a-GaZnO (Ga:Zn = 1:2), H atom (of a hydroxyl; nearest O at 0.985 and 1.84 Å; its O has Zn at 1.99 Å (which has 4 O), Zn at 2.01 Å (4 O), Zn at 2.03 Å (5 O)) at interstitial H (charge +1; as a hydroxyl; nearest metals Zn at 2.4 Å, Zn at 2.4 Å, Zn at 2.4 Å, Ga at 2.6 Å and Zn at 2.8 Å) / HSE06 on r2SCAN geometries (remark: such values missed their lab check, which had only other elements; a learned potential made the glass; includes a lasting rearrangement of the glass) / ²H QCC (C_Q): 0.232 MHz / asymmetry parameter η of the electric field gradient tensor: 0.03